Computed values

Bi6ZnO16S2 (space group C2, #5) by r2SCAN meta-GGA -> electron Frohlich coupling 3.05, electron polaron binding 139 meV, electron polaron mass 1.4 m_e, hole Frohlich coupling 6.43, mean longitudinal polar phonon 44 meV
Ca2NiTiO6 (space group R-3) by r2SCAN+U -> electron Frohlich coupling 1.07, electron polaron binding 78 meV, electron polaron mass 0.77 m_e, hole Frohlich coupling 2.24, hole polaron binding 166 meV, hole polaron mass 4.5 m_e